Calculated properties

Compound; Symmetry; Case; Method; Remark; Energy of formation [eV]
protactinium diphosphide (PaP2); No. 129; neutral phosphorus vacancy defect (5-fold site), 24-atom cell, P-rich growth conditions; DFT (r2SCAN); -; 3.25
Cl4CsK2Rb; No. 10; neutral rubidium vacancy defect, 32-atom simulation cell, with respect to the elemental phases; r2SCAN+rVV10; doubtful: it includes the strain energy of another functional's geometry; 5.77
HfNi9Si2; P4/mmm; neutral Hf-on-Si antisite, 48-atom cell, from the pure elements; DFT (PBEsol); -; 0.40
As3SeTe4Y8; No. 166; neutral selenium self-interstitial, 32-atom simulation cell, with respect to the elemental phases; MACE-MPA-0 (machine-learned potential); -; 1.62
Ga3V5; No. 119; neutral gallium vacancy defect (next to 2 Ga and 10 V), 32-atom cell, V-rich growth conditions; hybrid DFT (HSE06); doubtful: it includes the strain energy of another functional's geometry; 2.45
CuRhZn6; No. 25; neutral rhodium vacancy defect, 32-atom simulation cell, with respect to the elemental phases; hybrid DFT (HSE06); doubtful: it includes the strain energy of another functional's geometry; 1.98
Ni5ScSn5Zr4; No. 160; neutral tin vacancy defect (site 3 of 5), 45-atom simulation cell, with respect to the elemental phases; SOGGA11; doubtful: it includes the strain energy of another functional's geometry; 4.37
Pd5TaZn4; No. 123; neutral tantalum vacancy defect, 40-atom simulation cell, with respect to the elemental phases; DFT (PBEsol); -; 2.13
Pt4S3Te5; No. 156; neutral platinum vacancy defect (site 4 of 4), 36-atom simulation cell, with respect to the elemental phases; r2SCAN+rVV10; -; 3.12
FePt14Ta; No. 123; neutral interstitial nitrogen atom, 32-atom simulation cell, with respect to the elemental phases; DFT (r2SCAN); -; 2.67
At4Hf; No. 2; neutral astatine vacancy defect (1-fold site), 30-atom cell, Hf-rich growth conditions; DFT (PBEsol); doubtful: it includes the strain energy of another functional's geometry; 1.01
Au4Mg4Sr3; No. 71; neutral strontium vacancy defect (14-fold site), 33-atom simulation cell, with respect to the elemental phases; r2SCAN+SOC; doubtful: it includes the strain energy of another functional's geometry; 2.98
As4Ga6NSb; No. 8; neutral arsenic vacancy defect (site 4 of 4), 36-atom simulation cell, with respect to the elemental phases; hybrid DFT (HSE06); doubtful: it includes the strain energy of another functional's geometry; 2.72
AlCoIrTi; No. 99; neutral iridium vacancy defect, 32-atom simulation cell, with respect to the elemental phases; DFT (r2SCAN); -; 1.50
MoW7; No. 229; neutral tungsten vacancy defect (next to 2 Mo and 6 W), 32-atom cell, Mo-rich growth conditions; hybrid DFT (HSE06); doubtful: it includes the strain energy of another functional's geometry; 4.17
AsGaIn7Sb7; No. 8; neutral arsenic on the indium site (site 7 of 7), 48-atom simulation cell, with respect to the elemental phases; hybrid DFT (HSE06); doubtful: it includes the strain energy of another functional's geometry; 1.53
Ta3TiC3Si; Cm; neutral Ti-on-Ta antisite (site 3 of 3), 24-atom cell, from the pure elements; DFT (PBEsol); -; -0.47
Sc2WBiO8; Cmmm; neutral Bi-on-Sc antisite, 24-atom cell, from the pure elements; DFT (r2SCAN); -; 7.17
Sr4Zn; No. 221; neutral zinc vacancy defect, 35-atom cell, Sr-rich growth conditions; DFT (r2SCAN); -; -0.03
selenium (Se); No. 19; neutral selenium self-interstitial, 32-atom simulation cell, with respect to the elemental phases; r2SCAN+rVV10; doubtful: it includes the strain energy of another functional's geometry; 0.19
As5Ga6InSb2; No. 44; neutral arsenic vacancy defect (site 5 of 5), 28-atom simulation cell, with respect to the elemental phases; PET-MAD-S 1.6 (machine-learned potential); -; 3.31
Ag6BaIn6; No. 12; neutral barium on the indium site (site 1 of 3), 26-atom simulation cell, with respect to the elemental phases; SOGGA; doubtful: it includes the strain energy of another functional's geometry; 0.34
cesium nickel bromide (CsNiBr3); No. 194; neutral interstitial hydrogen atom, 30-atom simulation cell, with respect to the elemental phases; GAM; doubtful: it includes the strain energy of another functional's geometry; 0.92
Pd5Ti2; No. 2; neutral palladium vacancy defect (next to 8 Pd and 4 Ti), 28-atom cell, Pd-rich growth conditions; r2SCAN+D3(BJ); doubtful: it includes the strain energy of another functional's geometry; 2.30
Ba3Nb2O9Sc; No. 164; neutral niobium vacancy defect, 30-atom simulation cell, with respect to the elemental phases; MACE-MPA-0 (machine-learned potential); -; 10.15
Bi2GaY6; No. 189; neutral gallium self-interstitial, 27-atom simulation cell, with respect to the elemental phases; BEEF-vdW; doubtful: it includes the strain energy of another functional's geometry; -0.23
Ca4ScTe8Y3; No. 166; neutral calcium on the tellurium site (next to 3 Ca, 1 Sc and 2 Y), 32-atom simulation cell, with respect to the elemental phases; DFT (PBEsol); -; 4.72
Ba2Ir2SiSn; No. 99; neutral iridium vacancy defect, 24-atom simulation cell, with respect to the elemental phases; hybrid DFT (HSE06); doubtful: it includes the strain energy of another functional's geometry; 1.36
Ag2Al; No. 8; neutral silver vacancy defect (site 1 of 4), 36-atom cell, Al-rich growth conditions; DFT (r2SCAN); -; 0.72
RbCrCl3; P-1; neutral Cr vacancy (4-fold site), 30-atom cell, from the pure elements; DFT (PBEsol); "not the ground state; doubtful: it relaxed to a cell whose proportions differ from the given one's by over 8%"; -1.23
Cl6LuNa3; No. 148; neutral chlorine self-interstitial, 30-atom simulation cell, with respect to the elemental phases; DFT (r2SCAN); doubtful: the cells may differ in a second way, such as a distortion that only some of them made, so their differences needn't come from the stated change; 0.66
NbRu5NiAl5; I-4m2; neutral Al vacancy (site 3 of 3), 24-atom cell, from the pure elements; PET-MAD-S 1.6 (machine-learned potential); -; 4.27